Compound	Symmetry	System	measured	Functional	Remark	Magnetic moment per atom [μB per atom]
hexagonal VCrS4	P-6m2, No. 187	under biaxial strain of +1.5% in the (0001) plane, other dimensions fixed	-	LDA	-	0.00
Mn2SbBi	Amm2	-	-	PBE	-	0.01
orthorhombic Ni6Pd3PtCo2	Pmm2, No. 25	-	-	vdW-DF2	-	0.75
hexagonal NbVSe4	P-6m2, No. 187	keeping the VNbS4 lattice	-	LDA	-	0.09
tetragonal VZrHfN3	I4mm, No. 107	-	-	r2SCAN	doubtful	0.36
ZrVN2	P4/mmm	-	-	WC	doubtful	0.23
trigonal Fe2Mn	P-3m1, No. 164	(0001)-plane biaxial strain: +0.75%	-	LDA	-	1.62
grattarolaite (Fe3PO7)	-	-	-	PBEsol	not the ground state	1.36
tetragonal MnFe2K5O6	I-42d, No. 122	-	-	PBE+U	-	0.86
PrBi2O4I	P4/mmm	-	-	HSE06	-	0.24
cubic Fe2LaBaO6	Fm-3m, No. 225	uniaxial strain ε = -2% along [111]	-	WC	-	0.67
tetragonal VCrO4	P-421m, No. 113	under biaxial strain of +2.4% in the (100) plane, other dimensions fixed	-	PBE	-	0.50
MnSbO3	R3m	-2% biaxial strain in the (0001) plane	-	revTPSS	-	0.80
Co2PtCu4	R3m	-3.6% biaxial strain in the (0001) plane	-	LDA (VWN)	-	0.45
VPtTe4	C2/m	-0.75% uniaxial strain along [001]	-	LDA	-	0.24
cubic FeSr2TeO6	Fm-3m, No. 225	-	-	r²SCAN+rVV10	-	0.41
hexagonal FeSe	P63/mmc, No. 194	uniaxial strain ε = +0.75% along [1-100]	-	LDA	-	0.80
tetragonal Ga3CrZr4	I4/mcm, No. 140	-	-	PBE	-	0.00
Bi2FeAlO6	R3	+2.4% uniaxial strain along [1-100]	-	PBE	not the ground state	0.50
orthorhombic Ru2SrBaO6	Imm2, No. 44	-	-	WC	-	0.32
orthorhombic NbTi2HfO8	Imm2, No. 44	-	-	HSE06	-	0.08
trigonal Re2Ta2S7Se	P3m1, No. 156	-	-	PBE+D3(BJ)	-	0.02
hexagonal AgCo	P-6m2, No. 187	antiferromagnetic order between adjacent (10-11) planes	-	PBEsol	-	0.00
tetragonal RuTaBa2O6	P4/mmm, No. 123	-	-	rSCAN	-	0.11
L11 CoPt	-	-	CoPt (CuAu type, P4/mmm): saturation moment per atom 1 μB (0 K, ordered state)	LDA	-	1.04
orthorhombic Fe13Y4B4	Cmmm, No. 65	-	-	PBE	-	1.20
colquiriite-type CrCaLiF6	-	antiferromagnetic order between adjacent (0001) planes	-	PBEsol	-	0.00
orthorhombic NiFe4	Fmmm, No. 69	(001)-plane biaxial strain: +2%	unstrained Fe0.8Ni0.2 (alloy): saturation moment per atom 2.22 μB	WC	-	2.05
FeMnP2Se6	-	atomically thin sheet	-	PBE	-	0.50
LaPdFeGe2	F222	-0.8% biaxial strain in the (001) plane	-	r2SCAN	-	0.00
orthorhombic InCoNa2F7	Ima2, No. 46	-	-	PBE+U	-	0.27
triclinic VFe2Sr3O8	P1, No. 1	-	-	r2SCAN	-	0.28